DFT results

(101)-oriented CoIr5Rh4 surface [P4/mmm, #123], 10.6 Å thick | r2SCAN meta-GGA (remark: doubtful) | work function Φ 4.71 eV